Calculated properties

PBEsol ΔSCF on r2SCAN+rVV10 geometries gives a surface Mo atom (bonded to H and 10 Mo; level with the adsorbate-free surface's top heavy atom; one of 2 alike) beside reacted H2 (split into 2 × H (on Mo)) on bare Mo(110) (coverage 0.89 per nm²) (remark: other products may be lower) a binding energy of the Mo 3d5/2 photoemission line (zero at the Fermi level, calibrated using one measured line) of 227.69 eV and a molybdenum 3d5/2 core-electron binding energy shift (ΔCEBE) from the same level in the substrate of -0.21 eV.